We ran GGA-PBEsol on a (10-11) slab of epsilon-Fe3Ge (12.0 Å film) and found that its average distance from each atom to its closest neighbor is 2.434 Å, its geometric slab thickness excluding atomic radii is 11.13 Å and its closest atom–atom distance is 2.356 Å.
When Zr substituting for Hf in tetragonal SrHfO3 in I4/mcm (1 in 8) is calculated with BEEF-vdW (remark: doubtful: it includes the strain energy of another functional's geometry), the ΔE_sub is 0.5 eV.
We ran PET-OMat-S (machine-learned potential) on In substituting for Al (site 1 of 3) in Ni4AuAl3 in P4/mmm (1 in 12) and found that its ΔE_sub is 1.8 eV.
When Ga-site Hg (Hg_Ga) in D03 Fe3Ga (25% Hg) is calculated with GGA-PBEsol, the total magnetic moment per cell is 24.8 μB and the maximum spin magnetic moment on a single atom is 2.495 μB.
When As-site Si (Si_As) (site 2 of 2) in a sheet of diarsenic trioxide (As2O3) (1 in 8) is calculated with HSE, the cell parameter a is 4.695 Å, the lattice constant b is 8.303 Å, the vertical distance between the top and bottom atoms is 2.091 Å, the avg. dopant–NN distance (3 neighbors) is 1.641 Å and the areal strain based on area per atom is 0.893 %.
We ran LDA on Al-site Zn (Zn_Al) in CsCl-type cobalt monoaluminide (1 in 16) and found that its N(E) within ~0.4 eV of EF is 0.456 states/eV per atom.
When a neutral Mg self-interstitial (Mg_i) in D019 Mg3Y in P63/mmc (24-atom cell, Y-rich) is calculated with LDA (remark: doubtful: it includes the strain energy of another functional's geometry), the formation energy E_f is 1.1 eV.
We ran HISS on Ba4SbTe2Br in I4/mmm and found that its theoretical band-gap energy is 1.4 eV.
When BaCaSnSb2 in C2 is calculated with HSE (remark: doubtful: it includes the strain energy of another functional's geometry), the Ba2SnSb2–Ca2SnSb2 mixing energy (Immm endmembers as reference) is 35.34 meV per atom.
We ran r²SCAN on Ba substituting for Sr in Sr2Au4AlSn3 in P-4m2 (1 in 6) (remark: doubtful: it includes the strain energy of another functional's geometry) and found that its ΔE_sub is -0.1 eV.
When the (110) surface of Ti2Ta2NbRu5 in P4/mmm (8.6 Å film) is calculated with GGA-PBEsol, the E_surf is 2.6 J m⁻².
We ran LDA on a (001) slab of AlSiP3 in Pnma (9.1 Å film) and found that its ionization energy is 5.3 eV.
When a neutral P vacancy (site 6 of 6) in In3GaAl2P6 in Pm (24-atom cell) is calculated with r²SCAN, the maximum spin magnetic moment on a single atom is 0.112 μB.
When Se-site P (P_Se) in ordered PbS0.25Se0.25Te0.5 in R-3m (1 in 4) is calculated with GGA-PBEsol, the ΔE_sub is 1.6 eV.
We ran r²SCAN on neutral Pt on the Ni site (Pt_Ni) in CoPtNi2Al4 in I4/mmm (32-atom cell) and found that its mean radial displacement of the defect's first coordination shell (positive outward) is 0.061 Å and its largest displacement magnitude among host-lattice atoms is 0.063 Å.
We ran r²SCAN on RuCo2Ni3Al6 in P2/m and found that its N(E) within ~0.4 eV of EF is 0.346 states/eV per atom, its spin polarisation near the Fermi level is 19.53 % and its maximum spin magnetic moment on a single atom is 0.590 μB.
We ran HSE on a neutral missing Y atom (v_Y) in Mg3Y3PdGa2 in P31m (27-atom cell) and found that its N(E) within ~0.4 eV of EF is 0.616 states/eV per atom.
We ran HSE on a (100) slab of Mg4Sn3 in Immm (4.9 Å film) and found that its N(E) within ~0.2 eV of EF is 0.417 states/eV per atom.
We ran r²SCAN on In2NbVO8 in I-4 and found that its theoretical band-gap energy is 2.4 eV.
When the (100) surface of Ga5As4Sb in I-4 (13.6 Å film) is calculated with r²SCAN, the ionization energy is 4.8 eV.
We ran HSE on Sn2TiTe3Se3 in P1 (remark: doubtful: it includes the strain energy of another functional's geometry) and found that its Sn2TiSe6–Sn2TiTe6 mixing energy (P-31m endmembers as reference) is 2.384 meV per atom.
We ran HSEsol on a (0001) slab of Fe5Al2 in R-3m (11.6 Å film) (remark: doubtful: it includes the strain energy of another functional's geometry) and found that its E_surf is 2.4 J m⁻².
We ran r2SCAN+SOC on the (101) surface of Ti4WGe3 in I4/mcm (9.0 Å film) and found that its N(E) within ~0.2 eV of EF is 0.865 states/eV per atom.
We ran AM05 on a neutral missing Pt atom (v_Pt) (next to 12 Pt) in ScPt7 in Fm-3m (32-atom cell, Sc-rich) (remark: doubtful: it includes the strain energy of another functional's geometry) and found that its formation energy E_f is 1.6 eV.
When Te6As3P5 in Pm is calculated with r2SCAN+D3(BJ) (remark: doubtful: it includes the strain energy of another functional's geometry), the Te3As4–Te3P4 mixing energy (R-3m endmembers as reference) is -4.259 meV per atom.
When a (110) slab of tantalum(II) oxide (TaO) in Pm-3m (15.8 Å film) is calculated with HISS, the theoretical band-gap energy is 0.0 eV.
We ran MACE-MPA-0 (machine-learned potential) on a neutral Zn interstitial in Zn7SSe6 in Imm2 (28-atom cell, from the pure elements) and found that its formation energy E_f is 2.3 eV.
When a neutral missing Cs atom (v_Cs) in CsLaIn2Br6 in R3 (40-atom cell, from the pure elements) is calculated with rVV10 (remark: doubtful: it includes the strain energy of another functional's geometry), the formation energy E_f is 3.6 eV.
We ran GGA-PBEsol on vanadium-site Te (Te_V) in mcbirneyite (copper(II) orthovanadate) (1 in 4) and found that its N(E) within ~0.4 eV of EF is 0.342 states/eV per atom, its spin polarisation near the Fermi level is -35.24 %, its total magnetic moment per cell is 2.958 μB and its maximum spin magnetic moment on a single atom is 0.499 μB.
We ran N12 on Ti2BN in Cmcm and found that its N(E) within ~0.4 eV of EF is 0.410 states/eV per atom.
We ran HSE on neutral As on the P site (As_P) (site 1 of 3) in ordered NbAs0.25P0.75 in Pc (32-atom cell) and found that its theoretical max. energy gap near EF is 0.251 eV.
We ran HSE on a (110) slab of L21 TbPd2Sn (4.7 Å film) and found that its magnetization M is 1.6 μB per atom.